Calculated properties

Eu2ZrTiO6 (space group P4/mmm) | LDA (remark: doubtful) | D(E) averaged from about 0.2 eV below to about 0.2 eV above EF 0.552 states/eV per atom | spin polarization around the Fermi energy 78.16 %
Ni5Pd3 (space group I4/mmm, #139), +0.5% biaxial strain in the (001) plane | GGA-PBEsol | D(E) averaged from about 0.2 eV below to about 0.2 eV above EF 1.698 states/eV per atom | spin polarization around the Fermi energy -79.23 % | maximum spin magnetic moment on a single atom 0.813 μ_B
CoAu2InBi (space group P3m1) | r²SCAN | D(E) averaged from about 0.2 eV below to about 0.2 eV above EF 0.577 states/eV per atom | spin polarization around the Fermi energy -34.83 % | maximum spin magnetic moment on a single atom 2.091 μ_B
palladium (Pd) (space group R-3m, #166) | GGA-PBEsol | D(E) averaged from about 0.2 eV below to about 0.2 eV above EF 2.244 states/eV per atom | average vF 2.355 10⁵ m/s
VSiC2 (space group P6_3mc, #186) | GGA-PBEsol | D(E) averaged from about 0.2 eV below to about 0.2 eV above EF 0.557 states/eV per atom
PdNi (space group R-3m, #166), +0.75% biaxial strain in the (0001) plane | revTPSS | D(E) averaged from about 0.2 eV below to about 0.2 eV above EF 1.287 states/eV per atom | average vF 3.153 10⁵ m/s | spin polarization around the Fermi energy -73.66 % | maximum spin magnetic moment on a single atom 0.813 μ_B
HfPtS2Te2 (space group Pm, #6) | r2SCAN+rVV10 | D(E) averaged from about 0.2 eV below to about 0.2 eV above EF 0.127 states/eV per atom
NbWS4 (space group P-6m2, #187), +2% biaxial strain in the (0001) plane | optB86b-vdW | D(E) averaged from about 0.2 eV below to about 0.2 eV above EF 0.452 states/eV per atom
HfZr3TiN5 (space group Cm, #8) | GGA-PBEsol | D(E) averaged from about 0.2 eV below to about 0.2 eV above EF 0.360 states/eV per atom
Fe2Co3Ni3 (space group P4mm, #99) | SCAN | D(E) averaged from about 0.2 eV below to about 0.2 eV above EF 0.641 states/eV per atom | spin polarization around the Fermi energy -54.67 % | maximum spin magnetic moment on a single atom 3.049 μ_B
AuIn8Sb (space group C222) | GGA-PBE | D(E) averaged from about 0.2 eV below to about 0.2 eV above EF 0.479 states/eV per atom
OsAgS3 (space group R3c, #161), +2% biaxial strain in the (0001) plane, other dimensions held | GGA-PBE | D(E) averaged from about 0.2 eV below to about 0.2 eV above EF 0.752 states/eV per atom | total energy per atom referenced to zero strain 11.33 meV/atom | direction-averaged in-plane stress σip (positive for tension) 4.753 GPa
TaTiW5Mo (space group R3m, #160) | GGA-PBEsol | D(E) averaged from about 0.2 eV below to about 0.2 eV above EF 0.550 states/eV per atom
Pd5PtGeSi2 (space group Amm2) | BLYP | D(E) averaged from about 0.2 eV below to about 0.2 eV above EF 0.232 states/eV per atom
SnSi2Ge3 (space group P3m1, #156), -0.5% uniaxial strain along [1-100] | GGA-PBEsol | D(E) averaged from about 0.2 eV below to about 0.2 eV above EF 0.024 states/eV per atom | total energy per atom referenced to zero strain 0.209 meV/atom | uniaxial normal stress (compression negative) -0.535 GPa
LaAgO3 (space group R-3c, #167), started as R-3c | revPBE (remark: doubtful) | D(E) averaged from about 0.2 eV below to about 0.2 eV above EF 0.251 states/eV per atom
TiPdSi (space group F222, #22), on the lattice of TiGeSi | GGA-PBE | D(E) averaged from about 0.2 eV below to about 0.2 eV above EF 0.754 states/eV per atom
lutetium hexaboride (LuB6) (space group Pm-3m, #221) | GGA-PBEsol | D(E) averaged from about 0.2 eV below to about 0.2 eV above EF 0.116 states/eV per atom
Fe3CoB2 (space group Fmm2, #42) | GGA-PBEsol | D(E) averaged from about 0.2 eV below to about 0.2 eV above EF 0.722 states/eV per atom | spin polarization around the Fermi energy 1.70 % | maximum spin magnetic moment on a single atom 1.724 μ_B
FeCoB2 (space group I-4m2, #119) | GGA-PBE | D(E) averaged from about 0.2 eV below to about 0.2 eV above EF 0.519 states/eV per atom | spin polarization around the Fermi energy -46.95 % | maximum spin magnetic moment on a single atom 1.622 μ_B
SnCuPF (space group P4/mmm) | WC | D(E) averaged from about 0.2 eV below to about 0.2 eV above EF 0.139 states/eV per atom | Hill-averaged shear modulus GH 38.62 GPa | isotropic Young's modulus in the Voigt–Reuss–Hill (VRH) scheme 99.66 GPa | C11 106.5 GPa | C12 41.89 GPa | C13 40.45 GPa
SmPd2Zn2 (space group I4/mmm, #139) | GGA-PBEsol | D(E) averaged from about 0.2 eV below to about 0.2 eV above EF 2.208 states/eV per atom | spin polarization around the Fermi energy 86.44 % | maximum spin magnetic moment on a single atom 5.640 μ_B
Ni3SnPbS2 (space group R-3m), +3% biaxial strain in the (0001) plane | r²SCAN | D(E) averaged from about 0.2 eV below to about 0.2 eV above EF 0.493 states/eV per atom | total energy per atom referenced to zero strain 9.510 meV/atom | direction-averaged in-plane stress σip (positive for tension) 2.906 GPa
InAl3 (space group P-6m2, #187) | GGA-PBEsol (remark: doubtful) | D(E) averaged from about 0.2 eV below to about 0.2 eV above EF 0.433 states/eV per atom | average vF 11.64 10⁵ m/s